Compound  Symmetry  System  measured  Theory  Result
Li2YPd2As2 (lithium yttrium palladium arsenide)  No. 166  -  -  r2SCAN  ρ 6.44 g/cm^3; E_hull (compound itself excluded from the hull) -20 meV atom⁻¹; cohesive energy Ec 4.00 eV atom⁻¹; DOS at the Fermi level 0.20 per eV per atom
Ba2LaTaO6 (barium lanthanum tantalum oxide)  No. 36  -  -  r2SCAN  V/N 19.1 Å³ per atom
MnSb2S4  No. 72  -  -  r2SCAN+rVV10  net magnetization 0.00 Bohr magnetons per atom
MgMnGe (magnesium manganese germanide)  No. 129  transition: Néel  -  PBE linear response  Weiss temperature from linear-response exchange parameters 1532 K
MnPd3 intermetallic  No. 194  -  MnPd3 (long-period Cu3Au-type superlattice, I4/mmm): ordered moment 4.1 μB (powder, for Mn, neutron diffraction)  r2SCAN  highest magnetic moment on any atom 4.20 μB; magnetisation μ0M 0.98 T; magnitude of the spin polarization at the Fermi level 68 %; lowest energy among non-FM spin configurations, referenced to FM 11.3 meV per magnetic atom
GdNbVN4  Cmc21  -  -  r2SCAN  highest magnetic moment on any atom 6.86 μB; magnetisation μ0M 0.00 T; lowest energy among non-FM spin configurations, referenced to FM -74 meV per magnetic atom
BaMg2Rh2  I4/mmm  -  -  r2SCAN  net magnetization 0.00 Bohr magnetons per atom
ordered Hf0.5Zr0.5N  No. 166  -  -  r2SCAN  ΔEf -1.92 eV atom⁻¹
Ni4Sb2O9  No. 9  -  -  r2SCAN+U  ρ 6.48 g/cm^3; E_hull (compound itself excluded from the hull) 37 meV atom⁻¹
SrRh4P3 (strontium rhodium phosphide)  No. 123  -  -  r2SCAN  net magnetization 0.00 Bohr magnetons per atom
Ni5Nb2O10 (nickel niobium oxide)  No. 65  -  -  r2SCAN+U  ρ 5.55 g/cm^3; E_hull (compound itself excluded from the hull) 226 meV atom⁻¹
AgF4 (silver fluoride)  No. 43  -  -  r2SCAN  ΔEf -0.89 eV atom⁻¹